Simulation summary

Compound	Symmetry	Case	Functional	Remark	Result
β-Ga2O3	-	substitutional silver impurity at the gallium site (AgGa), charge 0, spin 1, on the Ga site with 6 O at a mean 2.00 Å, about Cs symmetry, nucleus: Ga with 4 O at 1.83 to 1.86 Å, 3.36 Å from the atom with the most spin, mean of 2 alike	PBEsol on HSE06 geometries	the isotropic part lacks core polarization	isotropic hf interaction constant a of ⁶⁹Ga -5.21 MHz; axial hyperfine coupling constant b of ⁶⁹Ga (with A∥ = a + 2b) 1.26 MHz
decomposition of WF6* to WF5* + F* over silicon-terminated tetragonal WSi2(112) with preadsorbed tungsten (18.5 atoms/nm²)	-	supercell area of 1.24 nm²	rev-vdW-DF2	this method missed its lab check on clean surfaces' barriers; the layer is metastable; only an estimate, as no saddle converged	transition-state energy relative to the gas-phase reactant -4.57 eV
bixbyite Y2O3	-	hafnium–hydrogen complex (Hf_Y–H_i), charge-state-specific ground-state geometry	DFT-HSE06	not checked against measurements	defect relaxation volume for q = 0 -4.8 Å³; minimum dE_f/dε over defect orientations for biaxial tensile strain in the (001) plane, charge state 0 37 meV/%; upper bound over defect orientations of the formation energy change per unit tensile biaxial strain in the (001) plane, defect charge 0 52 meV/%; dE_f/dε for uniaxial stress ∥ [110] (ε > 0 in tension, q = 0, min. over orientations) -3 meV/%; strain derivative of the defect formation energy for uniaxial stress along [110] (tensile strain positive), charge state 0, maximum over defect orientations 40 meV/%
a-In–Ga–Zn–O with cation ratio In:Ga:Zn = 3:1:1	-	98 O atoms, non-defective cell, melt-quench realization 5	LAK on r2SCAN geometries	such values missed their lab check; a learned potential made the glass	absolute oxygen-17 quadrupolar coupling C_Q averaged over all oxygen atoms 3.22 MHz; ¹⁷O QCC C_Q (mean magnitude over the 47 oxygen atoms coordinated to 3 metal centers) 4.36 MHz; ¹⁷O QCC C_Q (mean magnitude over the 51 oxygen atoms coordinated to 4 metal centers) 2.17 MHz
MgZnSe2	P-4m2	Zr on Zn's site, an ordered alloy	r2SCAN+rVV10 with HSE06 band edges	-	zero-phonon line energy E_ZPL for capture of a hole by the defect with charge +1 1.58 eV; relaxation energy E_rel (hole capture, initial charge +1) 0.37 eV; mean phonon energy ħω for hole capture at q = +1 28 meV; Huang–Rhys factor (lower bound) for hole capture in the +1 charge state 13.2; classical hole capture barrier (q = +1) 0.98 eV; PL band width W(300 K) for hole capture by the +1 state 0.34 eV
hydroxylated m-ZrO2(001) surface with 7.5 nm⁻² of bridging OH	-	reaction O-H* + SiH3(NiPr2) → O-SiH3* + HNiPr2 (first ligand exchange), cell area 1.07 nm²	r2SCAN+rVV10	this method missed its lab check on barriers; other bonds change too; the saddle may be that of another motion	reaction barrier measured from an intermediate 0.31 eV; TS energy relative to isolated reactants -0.64 eV; reverse barrier from the adsorbed products 0.91 eV; overall ΔE‡ including the desorption step (greatest rise from any state to any that follows it) 0.78 eV
α-cristobalite SiO2(101) surface with 4.9 single silanol groups per nm²	-	band of the antisymmetric N-C stretch of CH3 bonded to N (3 modes per cell) at the reacting site after the step Zn-O-H* + Hf(NMe2)4 → Zn-O-Hf(NMe2)3* + HNMe2 (earlier: ZnMe2 binds at O-H and loses Me as CH4, then H2O replaces the grafted group's Me with OH, releasing CH4), 1.6 nm² surface cell	DFT-PBEsol	not checked against measurements; the product may have lower forms	IR intensity per cell with the field normal to the surface 33 km/mol
cubic MgO	Fm-3m, #225	substitutional rhenium impurity at the magnesium site (ReMg), charge-state-specific ground-state geometry	DD-r2SCAN	not checked against measurements	ε(+/0) − E_v 5.79 eV; pressure coefficient of the energy separation from the VBM up to the (+1/0) level 0 meV/GPa; rate of change with pressure of E_C − E_T for the (+1/0) level 65 meV/GPa